Task: estimate the r2SCAN+rVV10 result for a gain peak (mostly the rock of CH3 bonded to N; the 3rd highest in wavenumber of 3 such) in the infrared difference spectrum (after less before, reacting groups only, field normal to the surface, 20 cm-1 line width) of the step SiMe3(NMe2) → SiMe3* + NMe2* on bare m-HfO$_{2}$($\bar{1}$11) (computational cell 1.3 nm² in area) (remark: not checked against measurements; the product may have lower forms).
Answer: increase in I$_{IR}$ per cell, reported as one line of the same peak amplitude 1.4 km/mol

Q: What does RPBE-D3//r2SCAN+rVV10 give for HCl on OH/H-terminated GaN(10$\bar{1}$0), one OH per top Ga and one H per top N (coverage 1.01 per nm², reacted: split into Cl (unbound) and H (on O), 1 Cl-H bond opened) (remark: not checked against measurements)?
A: The ΔE$_{ads}$, reactive, from the gas phase (exothermic < 0) is -0.75 eV.

Q: What does DFT-r2SCAN give for a cobalt interstitial defect in corundum (alumina) (M$_{tot}$ = 3 μ_B at q = +2, M$_{tot}$ = 2 μ_B at q = +1) (remark: such energies were too low in their lab check)?
A: The E$_{em}$ for electron capture at q = +2 (vertical, if radiative) is 3.36 eV, the Franck-Condon photoionization energy for electron release from charge +1 is 5.75 eV, the vertical emission energy for radiative capture of a hole by the defect in charge state +1 is 1.40 eV and the optical ionization energy (vertical) for hole detrapping from charge +2 is 3.79 eV.

Q: What does HSE06-D3(BJ)//r2SCAN+rVV10 give for the reaction PH3 → PH2* + H* (opening one of the surface's Si-Si bonds) on Si(100)-(2×1), with one Cl on each dimer atom (1.18 nm² cell) (remark: r2SCAN+rVV10 missed its lab check on barriers)?
A: The activation barrier from the adsorbed state is 1.73 eV and the ΔE‡ relative to the separated reactants is 1.55 eV.

Q: What does HSE06-D3(BJ)//r2SCAN+rVV10 give for the reaction NH2* + BuPO3H2 → O2P(OH)Bu* + NH3 (BuPO3H2 = butylphosphonic acid) on AlN(0001), with NH2 on three in four of the top Al atoms and NH3 on the rest (1.00 nm² cell) (remark: r2SCAN+rVV10 missed its lab check on barriers; a higher saddle may lie on the way; the polar slab has an unscreened field)?
A: The activation barrier from the adsorbed state is 2.85 eV and the ΔE‡ relative to the separated reactants is 1.79 eV.

Q: What does DFT-r2SCAN give for N on O's site in ZnInGaO4 (R3m) (on the 3a site with 3 Ga neighbours at a mean 1.91 Å)?
A: The nearest-neighbour N–Ga distance, charge state +1 is 1.95 Å, the Δr(N) from the lattice site, q = +1 is 0.24 Å, the nearest-neighbour N–Ga distance, charge state 0 is 1.93 Å, the Δr(N) from the lattice site, q = 0 is 0.04 Å, the nearest-neighbour N–Ga distance, charge state -1 is 1.87 Å and the Δr(N) from the lattice site, q = -1 is 0.09 Å.

Task: estimate the rev-vdW-DF2 result for cyclo[C(CH2)CHCHCHCHCH] adsorbed on Mo(110) precovered with 9.1 O per nm² (slab area 1.75 × 10⁻¹⁴ cm² per cell).
Answer: shortest C-Mo distance (adsorbate C, surface Mo) 2.16 Å and length of the longest C-C bond within the adsorbed species 1.47 Å

Q: What does scalar-relativistic r2SCAN give for the isolated neutral Be–Ar diatomic system (sign convention: + for a positive Ar end, state: lowest found)?
A: The permanent dipole moment (PDM) at R = 0.07 Å is 2.16 D, the permanent dipole moment (PDM) at R = 0.1 Å is 2.63 D, the permanent dipole moment (PDM) at R = 0.125 Å is 2.57 D, the permanent dipole moment (PDM) at R = 0.15 Å is 2.54 D, the permanent dipole moment (PDM) at R = 0.2 Å is 2.49 D and the permanent dipole moment (PDM) at R = 0.25 Å is 2.35 D.

Q: What does transition-state theory on ωB97M-V//r2SCAN+rVV10 give for the reaction O-H* + Ru(acac)2(CO)2 → O-Ru(acac)(CO)2* + Hacac (Ru(acac)2(CO)2 = bis(acetylacetonato)dicarbonylruthenium) on methylated amorphous SiO$_{2}$ with 2.8 × 10¹⁴ Si-CH$_{3}$/cm² and 1.4 × 10¹⁴ OH/cm² (SiOCH model) (1.45 nm² supercell, gas pressure 10 Pa) (remark: r2SCAN+rVV10 missed its lab check on sticking probabilities; one patch of a glass that a learned potential made; the slab may have a lower form)?
A: The log10 of the first-order rate constant for reaction of the adsorbed species, in s⁻¹, at 250 °C is 0.8.

Task: estimate the ωB97M-V//ωB97X-D3(BJ) result for the gas-phase dissociative electron attachment e⁻ + SiMe2(OEt) → SiMe(OEt)⁻ + CH3 (remark: not checked against measurements).
Answer: reaction threshold energy from thermochemistry at 0 K 2.09 eV

Task: estimate the r2SCAN + a Boltzmann size-effect model result for ScRh3 (Pm-3m) ((110) top surface, current in that plane and perpendicular to [001], single crystal with fully diffuse surfaces) (remark: not checked against measurements; its bulk resistivity comes from a calculation that missed its lab check).
Answer: film resistivity ρ at t = 5 nm, T = 295 K 20.3 micro-ohm cm, film resistivity ρ at t = 10 nm, T = 295 K 17.3 micro-ohm cm and film resistivity ρ at t = 20 nm, T = 295 K 15.7 micro-ohm cm

Q: What does HSE06-D3(BJ)//r2SCAN+rVV10 give for the reaction HfCp2Cl2 → HfC10H10Cl* + Cl* (HfCp2Cl2 = dichlorobis(cyclopentadienyl)hafnium) on non-crystalline Ta$_{2}$O$_{5}$ with 4.7 surface OH groups per square nanometer (1.27 nm² of surface per supercell) (remark: not checked against measurements; one patch of a glass that a learned potential made; other bonds change too; the slab has a lower form)?
A: The reaction energy before product desorption, relative to the separated reactants is -1.94 eV.

Q: What does transition-state theory on optB88-vdW//r2SCAN+rVV10 give for the reaction AlH3(NMe3) → AlH2(NMe3)* + H* (AlH3(NMe3) = trihydrido(trimethylamine)aluminium) on clean (0001) facet of Ru (1.01 nm² supercell, gas pressure 10 Pa) (remark: r2SCAN+rVV10 missed its lab check on sticking probabilities; assumes that the H is carried off)?
A: The log10 of the net rate per site in s⁻¹ at 150 °C, ignoring competing reactions is 4.4, the log10 of the net rate per site in s⁻¹ at 250 °C, ignoring competing reactions is 4.4, the log10 of the net rate per site in s⁻¹ at 350 °C, ignoring competing reactions is 4.3 and the log10 of the net rate per site in s⁻¹ at 450 °C, ignoring competing reactions is 4.3.

Q: What does HSE06 on r2SCAN geometries (VASP) give for sulfur replacing carbon at the intrinsic stacking fault on the (111) plane in silicon carbide (No. 216) (in the q = 0 charge state) (remark: not checked against measurements; the charge may not stay on the guest)?
A: The segregation energy at the site closest to the fault plane (negative = bound) is 0.865 eV and the E$_{seg}$ at the most stable site near the fault, negative for binding is 0.205 eV.

Q: What does DFT-HSE06 give for a single C atom adsorbed on a suspended 2H-MoSe$_{2}$ monolayer (remark: the same atoms are lower as another defect; such values missed their lab check)?
A: The E(2+/+) - E$_{VBM}$ is -0.18 eV, the E$_{CBM}$ - E(2+/+) is 2.15 eV, the charge-state transition energy E(+2/+1) on the absolute vacuum scale is -5.90 eV, the E(+/0) - E$_{VBM}$ is 0.67 eV, the E$_{CBM}$ - E(+/0) is 1.31 eV and the charge-state transition energy E(+1/0) on the absolute vacuum scale is -5.06 eV.

Task: estimate the B2GP-PLYP-D3(BJ)//ωB97X-D3(BJ) result for the dissociation of SOF$_{4}$ into SF$_{4}$ and O in the gas phase (remark: not checked against measurements).
Answer: 0 K bond dissociation energy 3.57 eV

Q: What does DFT-PBEsol give for ZrRuSi (No. 189) (crystal structure from r2SCAN)?
A: The specific Sharvin conductance, (0001) plane is 0.800 ×10¹⁵ S/m², the specific Sharvin conductance, (10$\bar{1}$0) plane is 0.233 ×10¹⁵ S/m², the specific Sharvin conductance, (11$\bar{2}$0) plane is 0.230 ×10¹⁵ S/m² and the specific Sharvin conductance, (10$\bar{1}$1) plane is 0.711 ×10¹⁵ S/m².

Task: estimate the optB88-vdW//r2SCAN+rVV10 result for the reaction [C2H3O2]* + HfI4 → I* + [C2H3O2]HfI3* at a full inhibitor layer of acetic acid (bound by AcOH → C2H3O2* + ½ H2; 6.7 per nm²) on clean (111) facet of Cu (1.48 nm² of surface per supercell) (remark: not checked against measurements; a product has no bond to the surface, and might desorb).
Answer: reaction energy before product desorption, relative to the separated reactants -1.69 eV

Task: estimate the r2SCAN+rVV10 result for CH$_{3}$F adsorbed on the hydroxylated monoclinic ZrO$_{2}$ ($\bar{1}$11) surface (4.5 bridging OH/nm²) (undissociated, 0.75 molecules/nm²).
Answer: shortest adsorbate–surface F–Zr distance 2.42 Å, maximum change in C–F bond length upon adsorption 0.038 Å and maximum change in C–H bond length upon adsorption -0.005 Å

Q: What does transition-state theory on optB88-vdW//r2SCAN+rVV10 give for (cyclopentadienyl)trimethoxohafnium adsorbed on a full inhibitor layer of butanethiol (bound by BuSH → C4H9* + S* + ½ H2; 2.7 per nm²) on clean (110) facet of W (1.48 nm² supercell, gas pressure 10 Pa) (remark: not checked against measurements; with estimated vibrations)?
A: The log₁₀ of the equilibrium fractional surface coverage of the undissociated molecule at 250 °C, reactions excluded is -5.1.

Q: What does r2SCAN+rVV10 give for one In atom on free-standing monolayer 1T-PtSe2 with one Pt vacancy (where it lands from above, in a periodic sheet of 47 atoms)?
A: The E$_{HOMO}$ − E$_{vac}$ (atom side) is -4.75 eV and the LUMO level, with the atom-side vacuum level as zero is -4.34 eV.

Task: estimate the DFT-r2SCAN result for a Ga atom (neighbours O at 1.81, 1.84 and 1.86 Å; nearest metal Ga at 2.73 Å; 1.86 Å from the defect) with the most spin in its sphere at an O vacancy holding one H (charge 0; as H on metal; the missing O was bonded to 2 Ga and 1 Zn; nearest metals Ga at 1.8 Å, Ga at 2.0 Å, Zn at 2.4 Å, Ga at 3.1 Å and Ga at 3.1 Å) in amorphous Ga-Zn oxide (Ga:Zn = 5:1) (remark: a learned potential made the glass; this form is never the stable one in HSE06).
Answer: N$_{s}$↑ − N$_{s}$↓ in the atom's PAW sphere 0.051 electrons, p spin population ρ$_{p}$ inside the atom's PAW sphere 0.090 electrons and d-projected spin population within the atomic PAW sphere 0.017 electrons

Q: What does scalar-relativistic MP2 give for the isolated neutral Ba–Pt diatomic system (state: lowest found, energy reference: free atoms) (remark: not checked against measurements; lacks spin-orbit coupling, which matters here)?
A: The interaction energy ΔE$_{int}$ at 1.2 Å is 133.1 eV, the interaction energy ΔE$_{int}$ at 1.3 Å is 82.83 eV, the interaction energy ΔE$_{int}$ at 1.4 Å is 50.92 eV, the interaction energy ΔE$_{int}$ at 1.5 Å is 30.39 eV, the interaction energy ΔE$_{int}$ at 1.6 Å is 17.08 eV and the interaction energy ΔE$_{int}$ at 1.8 Å is 2.892 eV.

Q: What does PBE0-D3(BJ)//ωB97X-D3(BJ) give for B–O bond cleavage on electron attachment to gas-phase BO giving O⁻ and neutral B (remark: not checked against measurements)?
A: The reaction threshold energy from thermochemistry at 0 K is 6.96 eV.

Task: estimate the r2SCAN+rVV10//rev-vdW-DF2 result for *CH₂C(O)CHCHCHC → *CH₂C(O)CCHCHC + *H over Rh(211) (remark: the same calculation in rev-vdW-DF2 missed its lab check; the slab's lower magnetic state isn't used).
Answer: activation barrier relative to the adsorbed reactant 0.86 eV

Task: estimate the harmonic transition-state theory on optB88-vdW//rev-vdW-DF2 result for the reaction CH3CN* → CH3C* + N* on Al/Ni-terminated NiAl(110) (remark: the same calculation in rev-vdW-DF2 missed its lab check on barriers).
Answer: log10(k$_{f}$/s⁻¹) at 200 °C -2.8, log10(k$_{f}$/s⁻¹) at 300 °C -0.1, log10(k$_{f}$/s⁻¹) at 400 °C 1.8, log₁₀(k_−1/s⁻¹), reverse step, per site with θ = 1 for each reacting adsorbate, T = 300 °C 1.0 and log10 of the reaction probability per incident gas molecule at 300 °C -7.9

Task: estimate the HSE06 ΔSCF on r2SCAN+rVV10 geometries result for a surface In atom (bonded to 5 O; 1.5 Å below the adsorbate-free surface's top heavy atom) beside the adsorbed product of the step O-H* + HfCl4 → O-HfCl3* + HCl on hydroxylated (111)-oriented slab of bixbyite In$_{2}$O$_{3}$ with 3.4 bridged OH groups per nm² (surface coverage 0.56 nm⁻²) (remark: its lab check passed, but had no case like this; its calibration, in a metal, may not carry over; the product may have lower forms).
Answer: In 3d5/2 BE (vs. E$_{vac}$ of the adsorbate-free surface, one-point calibration to experiment) 448.80 eV

Task: estimate the r2SCAN-D4//PBE0-D3(BJ) result for the gas-phase reaction cyclo[C(CH2CH3)CH2CH2CH2CH] → cyclo[C(CH2)CH2CH2CH2CH] + CH3.
Answer: ΔH$_{r}$(T = 298 K) 272.0 kJ mol⁻¹

Task: estimate the ωB97M-V//ωB97X-D3(BJ) result for the gas-phase dissociation of the weakly bound complex CHF$_{2}$Br⁻ into CF$_{2}$Br and H⁻ (remark: not checked against measurements).
Answer: dissociation energy (T = 0 K) 4.31 eV

Q: What does optB88-vdW//rev-vdW-DF2 give for CH$_{3}$I* → CH$_{3}$* + I* on the Si-terminated tetragonal MoSi$_{2}$(112) surface (remark: the same calculation in rev-vdW-DF2 missed its lab check)?
A: The activation barrier relative to the adsorbed reactant is 0.45 eV and the transition-state energy relative to the gas-phase reactant is -0.12 eV.

Q: What does rev-vdW-DF2//r2SCAN+rVV10 give for the removal of one surface atom as SiH4(g) on initially bare CoSi2(111), ending in a Si-Co-Si trilayer, after adsorbing 3.6 H per nm² (periodic surface cell, 1.10 nm² in area) (remark: not checked against measurements; an upper bound)?
A: The removal energy at the easiest site found, with any ligands taken from the surface is 3.79 eV.

Q: What does LAK on r2SCAN geometries give for an O atom (bonded to 1 In and 3 Zn at 2.01 to 2.23 Å) in amorphous indium gallium zinc oxide with an atomic ratio of In:Ga:Zn = 1:3:6 (quenched sample no. 2, free of defects) (remark: such values missed their lab check; a learned potential made the glass)?
A: The C_Q(¹⁷O) is -2.54 MHz.